DFT results

Sc2O2S (P63/mmc) was studied in hybrid DFT (HSE06), where its calculated smallest direct band-gap energy Eg,dir equals 3.78 eV.
Within DFT (r2SCAN), BaTh₂Si₆ (No. 191) is found to have a ΔHf of -0.5 eV per atom.
Within VASP (PBEsol), GaSb, doped with 10^19.7 cm⁻³ Zn, grown at 700 °C with anion share 0.5 and 10^−2.5 bar of hydrogen, annealed at 375 °C (remark: in holes, at the solubility limit) is found to have a log10 doping limit (cm⁻³) of 20.69.
A (111) slab of Ba₂Pt (No. 225) was studied in r2SCAN+rVV10, where its work function φ equals 2.4 eV.